Computed values

Formula  Space group  Case  Method  Result
ScGaN$_{2}$  P3m1, #156  at the lattice parameters of ScInN$_{2}$  PBEsol  single-crystal elastic constant C33 142.1 GPa; single-crystal elastic constant C44 56.17 GPa; Poisson's ratio (Hill) 0.216; v$_{L}$ (polycrystal) 6.218 km s⁻¹; polycrystalline transverse sound velocity 3.741 km s⁻¹; Debye temperature from elastic constants 501.9 K
Zr$_{2}$TaC$_{2}$N  P$\bar{3}$m1, #164  -  PBEsol  single-crystal elastic constant C33 493.1 GPa; single-crystal elastic constant C44 218.7 GPa; Drude plasma energy ħω_p averaged over directions 5.870 eV; bare in-plane plasma frequency ω$_{p}$,ab 6.205 eV; c-axis Drude plasma frequency 5.135 eV; product of resistivity and electron mean free path, averaged over directions 10.92 10⁻¹⁶ Ω m²